Computed values

With r²SCAN, we obtain for Ba3Fe4Ru2Ge6 [I4/mmm] a formation energy of -0.3 eV/atom.